Calculated properties

| Compound | Space group | System | Functional | Result | experiment |
|---|---|---|---|---|---|
| SiO2 | P1 | neutral boron interstitial (B_i), supercell of 24 atoms | HSE06 | computed widest band gap in the vicinity of the Fermi level 3.606 eV; computed energy separation between the highest filled and lowest empty states 2.796 eV; net spin magnetization integrated over the cell 1 Bohr magnetons; maximum local spin moment 0.167 Bohr magnetons | undoped SiO2 (amorphous, fused silica): band gap 9.0 eV (298 K) |
| Sc2PdAg(110) surface | P4/mmm | slab thickness = 7.0 Å | LDA | computed band gap Eg 0.00 eV | - |